## ZnCdO2 (P4/mmm), (110) surface, 9.0 Å film
DFT-r2SCAN results
valence band maximum below the vacuum level: 4.68 eV

## Si2C (Imm2), (100) surface, 8.1 Å film
DFT-PBE results
valence band maximum below the vacuum level: 5.16 eV